B2 CoFe in Pm-3m, No. 221, Ge_{Fe}, 1 in 16 by PET-OMat-S (machine-learned potential) → substitution energy E_sub -0.43 eV